Relaxed structures from a DFT study of Si at the coincidence interface of Ru(0001) with two sheets of graphene

They can include metastable forms and reference structures, such as a clean host or a free molecule. Learned potentials proposed many of the starting structures, and made any amorphous part.

A periodic cell (Ru95Si), relaxed in r2SCAN+rVV10:
96
Lattice="10.7872 0 0 -5.3936 9.342 0 0 0 12.7525" pbc="T T T"
Si -0.001 1.555 1.061
Ru 2.704 1.568 1.062
Ru 5.392 1.555 1.062
Ru 8.08 1.568 1.061
Ru -1.365 3.891 1.061
Ru 1.362 3.892 1.062
Ru 4.041 3.89 1.061
Ru 6.742 3.891 1.062
Ru -2.697 6.228 1.061
Ru -0.001 6.225 1.061
Ru 2.694 6.228 1.062
Ru 5.392 6.231 1.062
Ru 4.05 8.55 1.061
Ru -4.054 8.55 1.062
Ru -1.351 8.564 1.061
Ru 1.348 8.563 1.061
Ru 1.34 0.783 3.192
Ru 4.044 0.779 3.188
Ru 6.739 0.779 3.188
Ru 9.444 0.784 3.191
Ru -0.002 3.106 3.19
Ru 2.697 3.116 3.188
Ru 5.391 3.114 3.189
Ru 8.085 3.115 3.188
Ru -1.352 5.45 3.187
Ru 1.347 5.45 3.187
Ru 4.043 5.45 3.19
Ru 6.74 5.45 3.189
Ru -2.699 7.785 3.187
Ru -0.003 7.785 3.187
Ru 2.695 7.784 3.187
Ru 5.391 7.782 3.189
Ru -0.002 1.556 5.301
Ru 2.696 1.556 5.314
Ru 5.392 1.557 5.314
Ru 8.087 1.556 5.314
Ru -1.352 3.892 5.312
Ru 1.347 3.893 5.314
Ru 4.041 3.89 5.311
Ru 6.742 3.89 5.311
Ru -2.699 6.228 5.314
Ru -0.002 6.227 5.311
Ru 2.694 6.228 5.313
Ru 5.391 6.23 5.312
Ru -4.047 8.561 5.314
Ru -1.351 8.563 5.311
Ru 1.346 8.563 5.311
Ru 4.042 8.561 5.313
Ru 1.343 0.78 7.438
Ru 4.045 0.779 7.438
Ru 6.738 0.779 7.438
Ru 9.439 0.78 7.437
Ru -0.003 3.111 7.438
Ru 2.691 3.112 7.438
Ru 5.392 3.114 7.438
Ru 8.09 3.112 7.437
Ru -1.352 5.449 7.438
Ru 1.348 5.45 7.438
Ru 4.043 5.45 7.437
Ru 6.74 5.449 7.437
Ru -2.699 7.784 7.438
Ru -0.003 7.785 7.438
Ru 2.694 7.784 7.437
Ru 5.391 7.787 7.438
Ru -0.002 1.556 9.574
Ru 2.696 1.556 9.561
Ru 5.391 1.557 9.561
Ru 8.087 1.556 9.562
Ru -1.351 3.892 9.562
Ru 1.347 3.893 9.562
Ru 4.041 3.89 9.564
Ru 6.743 3.89 9.565
Ru -2.699 6.228 9.561
Ru -0.002 6.227 9.564
Ru 2.695 6.228 9.561
Ru 5.392 6.23 9.563
Ru -4.046 8.561 9.562
Ru -1.35 8.563 9.564
Ru 1.347 8.563 9.564
Ru 4.043 8.561 9.562
Ru 1.34 0.783 11.684
Ru 4.044 0.779 11.687
Ru 6.739 0.779 11.687
Ru 9.444 0.783 11.684
Ru -0.002 3.105 11.684
Ru 2.697 3.115 11.687
Ru 5.392 3.114 11.686
Ru 8.085 3.116 11.688
Ru -1.351 5.45 11.688
Ru 1.348 5.449 11.687
Ru 4.043 5.45 11.685
Ru 6.74 5.45 11.686
Ru -2.699 7.784 11.687
Ru -0.002 7.785 11.688
Ru 2.696 7.784 11.688
Ru 5.391 7.782 11.687

A periodic cell (Ru96Si), relaxed in r2SCAN+rVV10:
97
Lattice="10.7872 0 0 -5.3936 9.342 0 0 0 12.7525" pbc="T T T"
Ru 0.214 1.413 0.895
Ru 7.934 1.412 0.896
Ru -1.319 4.067 0.895
Ru 1.392 3.862 1.048
Ru 6.756 3.863 1.048
Ru 4.075 8.509 1.048
Ru 2.74 1.509 1.054
Ru 5.409 1.508 1.054
Ru 4.074 3.852 1.054
Ru -2.665 6.207 1.053
Ru 0.027 6.206 1.054
Ru 2.724 6.191 1.055
Ru 5.425 6.192 1.053
Ru -4 8.518 1.054
Ru -1.319 8.525 1.056
Ru 1.362 8.519 1.054
Si -1.319 2.298 2.12
Ru 1.392 0.732 3.191
Ru 4.074 0.743 3.185
Ru 6.756 0.733 3.191
Ru 2.739 3.087 3.185
Ru 5.408 3.087 3.185
Ru -1.32 5.428 3.19
Ru 1.393 5.418 3.185
Ru 4.074 5.412 3.183
Ru 6.755 5.419 3.185
Ru -2.671 7.745 3.186
Ru 0.03 7.746 3.184
Ru 2.728 7.731 3.185
Ru 5.419 7.731 3.185
Ru 9.467 0.528 3.344
Ru 0.215 3.183 3.344
Ru 7.933 3.182 3.343
Ru 0.048 1.508 5.348
Ru 2.731 1.518 5.314
Ru 5.418 1.517 5.315
Ru 8.101 1.508 5.348
Ru -1.32 3.876 5.347
Ru 4.074 3.857 5.321
Ru -2.669 6.195 5.314
Ru 0.03 6.196 5.314
Ru 2.727 6.189 5.321
Ru 5.421 6.189 5.321
Ru -4.012 8.521 5.314
Ru -1.319 8.525 5.297
Ru 1.373 8.522 5.314
Ru 1.42 3.879 5.393
Ru 6.73 3.879 5.394
Ru 4.075 8.478 5.394
Ru 1.385 0.736 7.433
Ru 4.074 0.737 7.431
Ru 6.762 0.736 7.433
Ru 9.467 0.739 7.445
Ru 0.03 3.077 7.444
Ru 2.736 3.073 7.442
Ru 5.411 3.073 7.442
Ru 8.117 3.077 7.444
Ru -1.32 5.421 7.432
Ru 1.38 5.423 7.442
Ru 4.074 5.412 7.443
Ru 6.769 5.423 7.442
Ru -2.666 7.749 7.432
Ru 0.026 7.749 7.432
Ru 2.717 7.74 7.442
Ru 5.431 7.74 7.441
Ru 0.031 1.518 9.547
Ru 2.737 1.522 9.549
Ru 5.412 1.523 9.55
Ru 8.118 1.518 9.547
Ru -1.319 3.856 9.547
Ru -2.677 6.198 9.55
Ru 0.038 6.197 9.549
Ru -4.014 8.514 9.55
Ru -1.319 8.525 9.549
Ru 1.375 8.514 9.55
Ru 1.386 3.859 9.558
Ru 4.074 3.858 9.56
Ru 6.763 3.859 9.559
Ru 2.729 6.188 9.56
Ru 5.42 6.189 9.56
Ru 4.074 8.516 9.559
Ru 1.418 0.717 11.598
Ru 6.729 0.716 11.598
Ru 9.467 0.719 11.644
Ru 0.047 3.087 11.643
Ru 8.1 3.088 11.643
Ru -1.32 5.459 11.598
Ru 4.074 0.739 11.67
Ru 2.73 3.078 11.677
Ru 5.417 3.078 11.677
Ru 1.382 5.415 11.677
Ru 4.074 5.412 11.695
Ru 6.766 5.416 11.677
Ru -2.667 7.748 11.67
Ru 0.027 7.748 11.671
Ru 2.724 7.742 11.678
Ru 5.423 7.742 11.677

A periodic cell (C64Ru90Si), relaxed in r2SCAN+rVV10 with the first 45 atoms held:
155
Lattice="9.4387 2.3355 0 -6.7419 7.0064 0 -5.3935 1.557 21.6788" pbc="T T T"
C 0.652 2.34 15.32
C -6.762 7.011 15.32
C -4.403 7.597 15.32
C -5.752 7.985 15.275
C -1.706 1.754 15.358
C -3.054 2.145 15.386
C -0.696 2.728 15.373
C 3.01 2.925 15.358
C 1.661 3.314 15.373
C -3.391 3.509 15.397
C 5.372 3.507 15.397
C -4.739 3.899 15.386
C 4.023 3.898 15.386
C -5.076 5.262 15.358
C 3.686 5.261 15.397
C -6.424 5.65 15.373
C -4.065 6.236 15.373
C -8.11 7.398 15.373
C -3.393 8.57 15.373
C -1.033 4.089 15.487
C -2.381 4.481 15.474
C 1.326 4.673 15.488
C 2.339 5.649 15.474
C -2.72 5.847 15.488
C 2.005 7.013 15.487
C -2.046 8.182 15.487
C 0.319 8.764 15.488
C -1.033 9.153 15.474
C -0.021 5.062 15.56
C -0.358 6.428 15.624
C -1.71 6.819 15.56
C 0.657 7.403 15.56
Ru -3.054 1.765 18.671
Ru -7.096 4.091 18.667
Ru -4.411 4.089 18.671
Ru -1.71 4.089 18.667
Ru 1.001 4.087 18.668
Ru 3.694 4.088 18.671
Ru -8.449 6.44 18.668
Ru -5.756 6.429 18.675
Ru -3.065 6.421 18.668
Ru -0.358 6.428 18.653
Ru -7.097 8.766 18.675
Ru -4.402 8.759 18.675
Ru -1.707 8.768 18.667
Ru -0.359 0.203 1.165
Ru -1.708 2.54 1.16
Ru 0.992 2.541 1.163
Ru 3.69 2.541 1.166
Ru 6.383 2.541 1.165
Ru -3.054 4.873 1.16
Ru -0.358 4.875 1.181
Ru 2.339 4.874 1.159
Ru 5.036 4.874 1.159
Ru -4.403 7.212 1.164
Ru -1.704 7.211 1.16
Ru 0.99 7.209 1.16
Ru 3.689 7.208 1.163
Ru 0.993 0.981 3.297
Ru -3.054 3.319 3.304
Ru -0.357 3.319 3.295
Ru 2.339 3.32 3.3
Ru 5.036 3.32 3.301
Ru 7.731 3.316 3.293
Ru -4.405 5.654 3.29
Ru -1.705 5.654 3.294
Ru 0.992 5.655 3.296
Ru 3.691 5.653 3.293
Ru -3.056 7.993 3.294
Ru -0.358 7.99 3.302
Ru 2.342 7.992 3.292
Ru -1.718 2.538 5.417
Ru 1.007 2.538 5.418
Ru 3.679 2.544 5.441
Ru 6.387 2.536 5.439
Ru -3.069 4.865 5.417
Ru -0.356 4.876 5.436
Ru 2.354 4.864 5.417
Ru 5.042 4.88 5.437
Ru -7.1 7.214 5.429
Ru -4.401 7.208 5.429
Ru -1.702 7.226 5.414
Ru 0.989 7.229 5.415
Ru 3.687 7.209 5.433
Ru -0.362 3.311 7.514
Ru -1.719 5.661 7.513
Ru 1.01 5.658 7.514
Ru -1.704 0.987 7.565
Ru -3.039 3.325 7.571
Ru 2.329 3.318 7.577
Ru 5.034 3.309 7.563
Ru -4.402 5.658 7.564
Ru 3.682 5.659 7.563
Ru -5.755 7.994 7.55
Ru -3.048 7.994 7.56
Ru -0.354 7.985 7.58
Ru 2.345 7.982 7.558
Si -0.355 4.891 9.431
Ru -1.71 2.557 9.643
Ru 0.949 2.558 9.638
Ru -5.715 4.86 9.642
Ru -3.048 4.883 9.624
Ru 2.334 4.852 9.639
Ru 5.027 4.884 9.579
Ru -7.108 7.171 9.6
Ru -1.692 7.199 9.599
Ru 0.99 7.179 9.598
Ru -4.395 7.254 9.594
Ru -0.326 9.568 9.623
Ru 3.714 2.519 9.653
C -4.474 2.49 11.805
C 5.304 3.444 11.844
C -5.49 6.566 11.809
C -6.861 6.953 11.841
C -4.454 7.527 11.826
C -1.776 1.721 11.915
C 0.583 2.322 11.945
C 2.941 2.878 11.87
C -5.152 5.2 11.871
C 3.594 5.214 11.925
C -9.534 7.712 11.907
C -7.172 8.334 11.877
C -4.816 8.911 11.852
C -2.453 9.464 11.904
C -3.448 3.466 11.985
C -6.184 4.244 11.996
C 2.575 4.258 11.989
C -3.774 4.822 12.012
C -2.095 3.081 12.099
C -7.865 5.982 12.169
C -3.112 7.139 12.153
C -2.109 8.106 12.196
C 0.234 8.7 12.231
C 0.249 3.658 12.339
C -2.774 5.785 12.287
C 1.909 6.963 12.252
C -1.094 4.037 12.419
C 1.25 4.63 12.361
C -0.771 7.734 12.424
C -1.441 5.394 12.536
C 0.918 5.987 12.5
C -0.432 6.375 12.595
Ru -4.403 2.536 20.717
Ru -1.708 2.541 20.713
Ru -5.753 4.873 20.711
Ru -3.055 4.871 20.71
Ru -0.357 4.874 20.705
Ru 2.34 4.872 20.711
Ru -9.798 7.209 20.712
Ru -7.099 7.206 20.709
Ru -4.405 7.204 20.709
Ru -1.704 7.207 20.706
Ru 0.989 7.207 20.707
Ru -5.75 9.546 20.713
Ru -3.051 9.543 20.714

A periodic cell (C64Ru90Si), relaxed in r2SCAN+rVV10 with the first 45 atoms held:
155
Lattice="9.4387 2.3355 0 -6.7419 7.0064 0 -5.3935 1.557 21.6788" pbc="T T T"
C 0.652 2.34 15.32
C -6.762 7.011 15.32
C -4.403 7.597 15.32
C -5.752 7.985 15.275
C -1.706 1.754 15.358
C -3.054 2.145 15.386
C -0.696 2.728 15.373
C 3.01 2.925 15.358
C 1.661 3.314 15.373
C -3.391 3.509 15.397
C 5.372 3.507 15.397
C -4.739 3.899 15.386
C 4.023 3.898 15.386
C -5.076 5.262 15.358
C 3.686 5.261 15.397
C -6.424 5.65 15.373
C -4.065 6.236 15.373
C -8.11 7.398 15.373
C -3.393 8.57 15.373
C -1.033 4.089 15.487
C -2.381 4.481 15.474
C 1.326 4.673 15.488
C 2.339 5.649 15.474
C -2.72 5.847 15.488
C 2.005 7.013 15.487
C -2.046 8.182 15.487
C 0.319 8.764 15.488
C -1.033 9.153 15.474
C -0.021 5.062 15.56
C -0.358 6.428 15.624
C -1.71 6.819 15.56
C 0.657 7.403 15.56
Ru -3.054 1.765 18.671
Ru -7.096 4.091 18.667
Ru -4.411 4.089 18.671
Ru -1.71 4.089 18.667
Ru 1.001 4.087 18.668
Ru 3.694 4.088 18.671
Ru -8.449 6.44 18.668
Ru -5.756 6.429 18.675
Ru -3.065 6.421 18.668
Ru -0.358 6.428 18.653
Ru -7.097 8.766 18.675
Ru -4.402 8.759 18.675
Ru -1.707 8.768 18.667
Ru -0.35 0.203 1.161
Ru -1.7 2.538 1.157
Ru 1 2.538 1.167
Ru 3.695 2.539 1.163
Ru 6.39 2.538 1.161
Ru -3.046 4.872 1.176
Ru -0.352 4.872 1.16
Ru 2.348 4.873 1.16
Ru 5.043 4.874 1.155
Ru -4.393 7.209 1.16
Ru -1.699 7.208 1.159
Ru 1.001 7.207 1.162
Ru 3.698 7.205 1.16
Ru 1.002 0.983 3.292
Ru -3.041 3.315 3.294
Ru -0.346 3.316 3.295
Ru 2.353 3.317 3.299
Ru 5.047 3.314 3.291
Ru 7.745 3.313 3.291
Ru 3.701 5.65 3.301
Ru -4.388 5.651 3.29
Ru -1.693 5.651 3.294
Ru 1.008 5.651 3.291
Ru -3.041 7.989 3.302
Ru -0.342 7.99 3.287
Ru 2.35 7.985 3.29
Ru -1.675 2.532 5.409
Ru 1.001 2.54 5.436
Ru 3.706 2.534 5.438
Ru 6.402 2.538 5.43
Ru -3.038 4.87 5.432
Ru -0.325 4.861 5.411
Ru 2.366 4.877 5.435
Ru 5.039 4.866 5.416
Ru -7.081 7.204 5.422
Ru -4.381 7.219 5.41
Ru -1.69 7.228 5.411
Ru 1.007 7.205 5.426
Ru 3.696 7.194 5.417
Ru -1.692 0.978 7.545
Ru -3.034 3.299 7.512
Ru -4.388 5.659 7.504
Ru -1.668 5.657 7.506
Ru -5.721 7.989 7.544
Ru -0.347 3.314 7.561
Ru 2.351 3.312 7.564
Ru 5.065 3.311 7.567
Ru 1.011 5.649 7.567
Ru 3.721 5.66 7.578
Ru -3.032 7.982 7.566
Ru -0.328 7.977 7.561
Ru 2.369 7.98 7.552
Si -3.019 4.876 9.419
Ru -1.716 2.529 9.615
Ru 1.01 2.517 9.648
Ru 3.75 2.54 9.616
Ru -5.689 4.873 9.649
Ru -0.36 4.867 9.6
Ru 2.341 4.859 9.603
Ru 5.061 4.902 9.64
Ru -7.069 7.223 9.557
Ru -4.368 7.226 9.611
Ru -1.681 7.18 9.589
Ru 1.073 7.179 9.616
Ru -0.338 9.504 9.635
C 1.699 2.172 11.842
C 2.714 3.151 11.817
C -8.092 6.258 11.843
C -7.06 7.237 11.758
C -3.017 1.016 11.871
C -0.661 1.615 11.858
C -2.002 2.024 11.935
C 0.353 2.592 11.932
C 4.059 2.737 11.857
C 5.073 3.745 11.866
C -6.383 4.519 11.918
C 2.356 4.531 11.857
C 3.39 5.493 11.899
C -5.696 6.836 11.924
C 1.671 7.231 11.922
C -0.011 8.983 11.925
C -4.682 2.779 11.956
C -4.681 7.795 11.965
C -5.356 5.474 12.064
C 0.01 3.95 12.211
C 1.013 4.916 12.171
C 0.676 6.272 12.247
C -1.01 8.01 12.237
C -2.349 8.388 12.182
C -2.34 3.355 12.317
C -3.683 3.738 12.315
C -3.353 7.416 12.282
C -4.027 5.088 12.387
C -0.663 6.659 12.436
C -1.332 4.321 12.452
C -3.023 6.066 12.505
C -1.671 5.683 12.572
Ru -4.4 2.537 20.716
Ru -1.704 2.539 20.714
Ru -5.749 4.869 20.712
Ru -3.051 4.87 20.71
Ru -0.354 4.873 20.704
Ru 2.344 4.87 20.71
Ru -9.791 7.206 20.708
Ru -7.101 7.205 20.708
Ru -4.397 7.205 20.712
Ru -1.701 7.205 20.706
Ru 0.993 7.21 20.703
Ru -5.745 9.545 20.711
Ru -3.048 9.541 20.713

A periodic cell (C64Ru90Si), relaxed in r2SCAN+rVV10 with the first 45 atoms held:
155
Lattice="9.4387 2.3355 0 -6.7419 7.0064 0 -5.3935 1.557 21.6788" pbc="T T T"
C 0.652 2.34 15.32
C -6.762 7.011 15.32
C -4.403 7.597 15.32
C -5.752 7.985 15.275
C -1.706 1.754 15.358
C -3.054 2.145 15.386
C -0.696 2.728 15.373
C 3.01 2.925 15.358
C 1.661 3.314 15.373
C -3.391 3.509 15.397
C 5.372 3.507 15.397
C -4.739 3.899 15.386
C 4.023 3.898 15.386
C -5.076 5.262 15.358
C 3.686 5.261 15.397
C -6.424 5.65 15.373
C -4.065 6.236 15.373
C -8.11 7.398 15.373
C -3.393 8.57 15.373
C -1.033 4.089 15.487
C -2.381 4.481 15.474
C 1.326 4.673 15.488
C 2.339 5.649 15.474
C -2.72 5.847 15.488
C 2.005 7.013 15.487
C -2.046 8.182 15.487
C 0.319 8.764 15.488
C -1.033 9.153 15.474
C -0.021 5.062 15.56
C -0.358 6.428 15.624
C -1.71 6.819 15.56
C 0.657 7.403 15.56
Ru -3.054 1.765 18.671
Ru -7.096 4.091 18.667
Ru -4.411 4.089 18.671
Ru -1.71 4.089 18.667
Ru 1.001 4.087 18.668
Ru 3.694 4.088 18.671
Ru -8.449 6.44 18.668
Ru -5.756 6.429 18.675
Ru -3.065 6.421 18.668
Ru -0.358 6.428 18.653
Ru -7.097 8.766 18.675
Ru -4.402 8.759 18.675
Ru -1.707 8.768 18.667
Ru -0.358 0.201 1.166
Ru -1.709 2.535 1.161
Ru 0.99 2.535 1.166
Ru 3.687 2.538 1.161
Ru 6.384 2.537 1.158
Ru -3.057 4.871 1.158
Ru -0.359 4.871 1.163
Ru 2.339 4.871 1.158
Ru 5.035 4.872 1.17
Ru -4.404 7.207 1.166
Ru -1.707 7.207 1.163
Ru 0.99 7.207 1.163
Ru 3.689 7.206 1.161
Ru 0.99 0.979 3.306
Ru -3.056 3.314 3.294
Ru -0.357 3.313 3.292
Ru 2.338 3.314 3.298
Ru 5.036 3.315 3.294
Ru 7.732 3.313 3.298
Ru -4.403 5.65 3.299
Ru 0.987 5.649 3.293
Ru 3.687 5.648 3.295
Ru -1.705 5.652 3.292
Ru -3.056 7.984 3.292
Ru -0.357 7.982 3.293
Ru 2.338 7.986 3.292
Ru -1.699 2.523 5.415
Ru 0.994 2.542 5.435
Ru 3.672 2.533 5.415
Ru 6.403 2.53 5.414
Ru -3.062 4.889 5.414
Ru -0.363 4.868 5.43
Ru 2.325 4.855 5.414
Ru 5.035 4.87 5.43
Ru -7.109 7.206 5.436
Ru -4.4 7.197 5.436
Ru -1.706 7.21 5.43
Ru 0.993 7.203 5.43
Ru 3.692 7.218 5.414
Ru -3.037 3.327 7.502
Ru 5.039 3.288 7.502
Ru 3.664 5.655 7.502
Ru -5.752 7.983 7.549
Ru -1.71 0.98 7.575
Ru -0.377 3.305 7.561
Ru 2.343 3.312 7.574
Ru -4.406 5.642 7.574
Ru -1.706 5.645 7.575
Ru 0.992 5.649 7.574
Ru -3.053 8.002 7.561
Ru -0.362 7.984 7.575
Ru 2.354 7.971 7.561
Si 5.034 4.868 9.373
Ru 0.939 2.543 9.607
Ru -3.066 4.87 9.613
Ru -0.348 4.868 9.588
Ru 2.341 4.856 9.613
Ru -7.084 7.155 9.61
Ru -4.37 7.24 9.606
Ru -1.712 7.196 9.59
Ru 0.986 7.212 9.588
Ru -0.351 9.55 9.614
Ru -1.762 2.535 9.673
Ru 3.715 2.581 9.675
Ru -5.722 4.818 9.673
C 0.663 2.354 11.841
C -5.41 6.595 11.821
C -6.784 6.984 11.844
C -4.374 7.562 11.836
C -7.103 8.364 11.821
C -4.725 8.947 11.819
C -1.713 1.749 11.946
C 3.032 2.917 11.946
C -5.073 5.229 11.951
C -2.03 3.112 12.095
C -6.094 4.273 12.108
C 2.68 4.292 12.093
C -3.704 4.846 12.087
C -9.47 7.762 12.082
C -2.37 9.515 12.09
C -4.397 2.519 12.239
C -3.386 3.488 12.2
C 5.375 3.494 12.195
C 0.329 3.708 12.168
C 3.697 5.247 12.207
C -7.789 6.017 12.169
C -3.033 7.174 12.155
C -1.011 4.088 12.267
C 1.333 4.675 12.282
C -2.698 5.821 12.27
C 1.991 7.002 12.277
C -2.033 8.144 12.257
C 0.31 8.738 12.276
C -1.358 5.437 12.462
C 0.996 6.028 12.472
C -0.693 7.77 12.462
C -0.352 6.411 12.564
Ru -4.403 2.535 20.715
Ru -1.707 2.538 20.712
Ru -5.754 4.869 20.712
Ru -3.055 4.869 20.71
Ru -0.358 4.875 20.703
Ru 2.34 4.871 20.71
Ru -9.798 7.208 20.71
Ru -7.102 7.207 20.712
Ru -4.403 7.205 20.712
Ru -1.703 7.204 20.703
Ru 0.986 7.205 20.703
Ru -5.75 9.543 20.712
Ru -3.053 9.541 20.712

A periodic cell (C64Ru90Si), relaxed in r2SCAN+rVV10 with the first 45 atoms held:
155
Lattice="9.4387 2.3355 0 -6.7419 7.0064 0 -5.3935 1.557 21.6788" pbc="T T T"
C 0.652 2.34 15.32
C -6.762 7.011 15.32
C -4.403 7.597 15.32
C -5.752 7.985 15.275
C -1.706 1.754 15.358
C -3.054 2.145 15.386
C -0.696 2.728 15.373
C 3.01 2.925 15.358
C 1.661 3.314 15.373
C -3.391 3.509 15.397
C 5.372 3.507 15.397
C -4.739 3.899 15.386
C 4.023 3.898 15.386
C -5.076 5.262 15.358
C 3.686 5.261 15.397
C -6.424 5.65 15.373
C -4.065 6.236 15.373
C -8.11 7.398 15.373
C -3.393 8.57 15.373
C -1.033 4.089 15.487
C -2.381 4.481 15.474
C 1.326 4.673 15.488
C 2.339 5.649 15.474
C -2.72 5.847 15.488
C 2.005 7.013 15.487
C -2.046 8.182 15.487
C 0.319 8.764 15.488
C -1.033 9.153 15.474
C -0.021 5.062 15.56
C -0.358 6.428 15.624
C -1.71 6.819 15.56
C 0.657 7.403 15.56
Ru -3.054 1.765 18.671
Ru -7.096 4.091 18.667
Ru -4.411 4.089 18.671
Ru -1.71 4.089 18.667
Ru 1.001 4.087 18.668
Ru 3.694 4.088 18.671
Ru -8.449 6.44 18.668
Ru -5.756 6.429 18.675
Ru -3.065 6.421 18.668
Ru -0.358 6.428 18.653
Ru -7.097 8.766 18.675
Ru -4.402 8.759 18.675
Ru -1.707 8.768 18.667
Ru -0.352 0.199 1.158
Ru -1.702 2.534 1.175
Ru 0.995 2.534 1.159
Ru 3.694 2.535 1.159
Ru 6.389 2.536 1.156
Ru -3.047 4.869 1.155
Ru -0.354 4.868 1.157
Ru 2.348 4.869 1.158
Ru 5.043 4.868 1.154
Ru -4.395 7.205 1.166
Ru -1.701 7.206 1.162
Ru 0.996 7.204 1.161
Ru 3.694 7.204 1.157
Ru 0.999 0.975 3.294
Ru -3.045 3.31 3.288
Ru -0.349 3.31 3.292
Ru 2.352 3.31 3.288
Ru 5.045 3.309 3.298
Ru 7.742 3.31 3.291
Ru -4.395 5.648 3.288
Ru -1.698 5.647 3.298
Ru 1.002 5.649 3.285
Ru 3.694 5.644 3.286
Ru -3.044 7.982 3.296
Ru -0.35 7.979 3.287
Ru 2.349 7.978 3.289
Ru -1.695 2.528 5.428
Ru 1.018 2.517 5.408
Ru 3.707 2.534 5.431
Ru 6.383 2.524 5.412
Ru -3.039 4.878 5.406
Ru -0.348 4.884 5.408
Ru 2.349 4.862 5.423
Ru 5.036 4.852 5.411
Ru -7.073 7.196 5.407
Ru -4.399 7.202 5.433
Ru -1.692 7.196 5.433
Ru 1.002 7.202 5.425
Ru 3.701 7.196 5.419
Ru -1.695 0.958 7.507
Ru -3.05 3.315 7.501
Ru -0.325 3.309 7.502
Ru -4.381 5.644 7.543
Ru 3.705 5.639 7.55
Ru 2.346 7.975 7.54
Ru 2.348 3.306 7.557
Ru 5.066 3.314 7.568
Ru -1.69 5.638 7.568
Ru 1.011 5.633 7.554
Ru -5.747 7.976 7.559
Ru -3.046 7.97 7.555
Ru -0.338 7.975 7.565
Si -1.685 2.538 9.413
Ru 0.992 2.509 9.614
Ru 3.687 2.522 9.579
Ru -0.344 4.827 9.581
Ru 2.406 4.839 9.612
Ru -5.729 4.885 9.562
Ru -3.027 4.87 9.602
Ru 5.07 4.866 9.626
Ru -7.123 7.192 9.609
Ru -4.382 7.173 9.643
Ru -1.653 7.207 9.617
Ru 0.998 7.151 9.623
Ru -0.342 9.568 9.641
C -5.741 4.994 11.775
C -6.091 6.378 11.832
C 2.663 6.359 11.826
C -2.713 7.914 11.816
C -3.066 9.296 11.811
C 4.707 3.257 11.9
C 4.377 4.617 11.926
C 2.992 4.995 11.888
C 1.301 6.746 11.903
C -7.433 6.79 11.911
C -3.729 6.934 11.854
C -5.077 7.354 11.874
C -1.37 7.505 11.882
C 0.992 8.122 11.87
C -0.356 8.514 11.879
C 2.319 2.679 12.038
C -4.384 4.597 12.004
C -0.672 9.882 11.98
C -4.046 3.239 12.133
C 1.981 4.037 12.129
C -3.375 5.56 12.053
C -5.432 8.725 12.074
C 0.3 5.778 12.231
C -1.039 6.158 12.228
C -2.37 1.499 12.321
C -2.044 5.186 12.344
C -7.77 8.125 12.289
C -0.024 2.088 12.366
C -2.715 2.851 12.418
C 0.644 4.422 12.359
C -0.359 3.445 12.512
C -1.711 3.829 12.522
Ru -4.399 2.534 20.715
Ru -1.704 2.536 20.711
Ru -5.753 4.866 20.709
Ru -3.052 4.869 20.711
Ru -0.355 4.871 20.705
Ru 2.343 4.873 20.707
Ru -9.795 7.208 20.709
Ru -7.1 7.207 20.711
Ru -4.399 7.204 20.71
Ru -1.703 7.204 20.705
Ru 0.994 7.203 20.702
Ru -5.747 9.542 20.708
Ru -3.05 9.539 20.711
